DFT results

Compound  Space group  System  Theory  Remark  Result
AuLaO2  P63/mmc  -  MACE-MPA-0 (machine-learned potential)  -  cell volume per atom 19.6 Å³ per atom
HfTi3N4  P4/mmm  +1% biaxial strain in the (001) plane  SevenNet-0 (machine-learned potential)  -  cell volume per atom 10.4 Å³ per atom
SnZr5N8  F-43m, cubic  -  PET-OMat-S (machine-learned potential)  -  cell volume per atom 13.8 Å³ per atom
AgBiO2  R-3m, rhombohedral  -  MACE-MPA-0 (machine-learned potential)  doubtful: the cell is unstable against strain in DFT  elastic stiffness c11 150.0 GPa; elastic stiffness c12 109.3 GPa; elastic stiffness c13 73.40 GPa; elastic stiffness c33 97.50 GPa; elastic stiffness c44 -15.23 GPa
Cd5Zn2SSe6  R3m, rhombohedral  +3% biaxial strain in the (10-10) plane  PBE  -  calculated energy band gap 0.54 eV
HfZrGe2O8  Pmm2, orthorhombic  at 8 GPa  PET-MAD-S 1.6+D3(BJ) (machine-learned potential)  -  cell volume per atom 10.1 Å³ per atom
WMo  P21/m, monoclinic  -  BLYP  -  N(E) within ~0.2 eV of EF 0.571 states/eV per atom; average band velocity magnitude at EF 6.971 10⁵ m/s
ScGaAl2N4  P-42m, tetragonal  +0.75% shear strain between [001] and [100]  LDA  -  strain energy 0.224 meV atom⁻¹; shear stress σs 0.840 GPa